According to DFT (r2SCAN), TiTa3Nb3 in P21/m has an elongation of the Wulff shape of 1.01, a Wulff shape flatness of 1.01, a weighted surface energy of the Wulff shape of 2.35 J/m^2, a formation energy E_f of 5 nm NPs of 0.355 eV/atom and a degree of sphericity of the equilibrium crystal habit of 0.95.
At the r2SCAN+rVV10 level, orthorhombic K₂MnS₂ in Ibam shows an elongation of the Wulff shape of 1.57, a Wulff shape flatness of 1.197, a proportion of the equilibrium particle surface occupied by the dominant facet type of 31 %, a weighted surface energy of the Wulff shape of 0.43 J/m^2, a formation energy E_f of 5 nm NPs of -1.256 eV/atom and a degree of sphericity of the equilibrium crystal habit of 0.90.
According to r2SCAN+rVV10, orthorhombic SrIrIn₄ in Pmma has an elongation of the Wulff shape of 1.07, a Wulff shape flatness of 1.06, a proportion of the equilibrium particle surface occupied by the dominant facet type of 35 %, a weighted surface energy of the Wulff shape of 1.059 J/m^2, a formation energy E_f of 5 nm NPs of -0.280 eV/atom and a degree of sphericity of the equilibrium crystal habit of 0.96.
At the DFT (r2SCAN) level, tetragonal Y₅Sb₄S in I4/m shows an elongation of the Wulff shape of 1, a Wulff shape flatness of 1.03, a weighted surface energy of the Wulff shape of 0.56 J/m^2, a formation energy E_f of 5 nm NPs of -1.404 eV/atom and a degree of sphericity of the equilibrium crystal habit of 0.81.
At the r2SCAN+rVV10 level, orthorhombic Ta₂NiS₅ in Cmcm shows an elongation of the Wulff shape of 1.39, a Wulff shape flatness of 3.97, a proportion of the equilibrium particle surface occupied by the dominant facet type of 64 %, a weighted surface energy of the Wulff shape of 0.37 J/m^2, a formation energy E_f of 5 nm NPs of -0.981 eV/atom and a degree of sphericity of the equilibrium crystal habit of 0.64.
According to r2SCAN+rVV10, monoclinic SmCoC₂ in Cc has an elongation of the Wulff shape of 1.25, a Wulff shape flatness of 1, a proportion of the equilibrium particle surface occupied by the dominant facet type of 25 %, a weighted surface energy of the Wulff shape of 1.99 J/m^2, a formation energy E_f of 5 nm NPs of -0.184 eV/atom and a degree of sphericity of the equilibrium crystal habit of 0.93.
At the r2SCAN+rVV10 level, orthorhombic In₄Se₃ in Pnnm shows an elongation of the Wulff shape of 1.241, a Wulff shape flatness of 1.11, a proportion of the equilibrium particle surface occupied by the dominant facet type of 23 %, a weighted surface energy of the Wulff shape of 0.48 J/m^2, a formation energy E_f of 5 nm NPs of -0.445 eV/atom and a degree of sphericity of the equilibrium crystal habit of 0.93.
According to DFT (r2SCAN), orthorhombic HfSnO₄ in Cmmm has an elongation of the Wulff shape of 1.19, a Wulff shape flatness of 1.13, a proportion of the equilibrium particle surface occupied by the dominant facet type of 37 %, a weighted surface energy of the Wulff shape of 1.49 J/m^2, a formation energy E_f of 5 nm NPs of -2.660 eV/atom and a degree of sphericity of the equilibrium crystal habit of 0.927.
At the r2SCAN+rVV10 level, monoclinic SrSb₂P in C2/m shows an elongation of the Wulff shape of 1.08, a Wulff shape flatness of 1.135, a proportion of the equilibrium particle surface occupied by the dominant facet type of 43 %, a weighted surface energy of the Wulff shape of 0.54 J/m^2, a formation energy E_f of 5 nm NPs of -0.450 eV/atom and a degree of sphericity of the equilibrium crystal habit of 0.91.
At the DFT (r2SCAN) level, CaRh2Si2 in I4/mmm shows an elongation of the Wulff shape of 1, a Wulff shape flatness of 1.39, a proportion of the equilibrium particle surface occupied by the dominant facet type of 32 %, a weighted surface energy of the Wulff shape of 1.554 J/m^2, a formation energy E_f of 5 nm NPs of -0.841 eV/atom and a degree of sphericity of the equilibrium crystal habit of 0.94.
At the r2SCAN+D4 level, monoclinic Bi₂AsS₂ in C2/m shows an elongation of the Wulff shape of 1.02, a Wulff shape flatness of 1.79, a proportion of the equilibrium particle surface occupied by the dominant facet type of 40 %, a weighted surface energy of the Wulff shape of 0.45 J/m^2, a formation energy E_f of 5 nm NPs of -0.196 eV/atom and a degree of sphericity of the equilibrium crystal habit of 0.86.
According to DFT (r2SCAN), hexagonal Ti₃C₂As in P6₃/mmc has an elongation of the Wulff shape of 1.01, a Wulff shape flatness of 1, a proportion of the equilibrium particle surface occupied by the dominant facet type of 43 %, a weighted surface energy of the Wulff shape of 1.798 J/m^2, a formation energy E_f of 5 nm NPs of -0.831 eV/atom and a degree of sphericity of the equilibrium crystal habit of 0.91.
According to DFT (r2SCAN), Ti6Co5 in Cmmm has an elongation of the Wulff shape of 1.01, a Wulff shape flatness of 1.04, a proportion of the equilibrium particle surface occupied by the dominant facet type of 36 %, a weighted surface energy of the Wulff shape of 2.17 J/m^2, a formation energy E_f of 5 nm NPs of -0.029 eV/atom and a degree of sphericity of the equilibrium crystal habit of 0.95.
According to r2SCAN+rVV10, defect chalcopyrite HgIn2Te4 in I-4 has an elongation of the Wulff shape of 1.08, a Wulff shape flatness of 1, a proportion of the equilibrium particle surface occupied by the dominant facet type of 50 %, a weighted surface energy of the Wulff shape of 0.45 J/m^2, a formation energy E_f of 5 nm NPs of -0.250 eV/atom and a degree of sphericity of the equilibrium crystal habit of 0.95.
At the DFT (r2SCAN) level, monoclinic Ti₅NbO₁₂ in C2/m shows an elongation of the Wulff shape of 1.77, a Wulff shape flatness of 1.142, a proportion of the equilibrium particle surface occupied by the dominant facet type of 42 %, a weighted surface energy of the Wulff shape of 0.80 J/m^2, a formation energy E_f of 5 nm NPs of -3.150 eV/atom and a degree of sphericity of the equilibrium crystal habit of 0.81.
According to r2SCAN+rVV10, CuAu-ordered Ga₂AsP has an elongation of the Wulff shape of 1.01, a Wulff shape flatness of 1, a proportion of the equilibrium particle surface occupied by the dominant facet type of 65 %, a weighted surface energy of the Wulff shape of 0.95 J/m^2, a formation energy E_f of 5 nm NPs of -0.304 eV/atom and a degree of sphericity of the equilibrium crystal habit of 0.92.